Simulation summary

At the HISS level, Ge_Si in the vicinity of the SiO$_{2}$/Si$_{3}$N$_{4}$ heterointerface (0.9 Å from interface 2 in a-SiO$_{2}$, coordinated by 1 N and 3 O) (remark: one site in one model; the same calculation in HSE06 missed its lab check) shows a 0/-2 CTL referenced to the VBM of amorphous Si$_{3}$N$_{4}$ of 3.82 eV.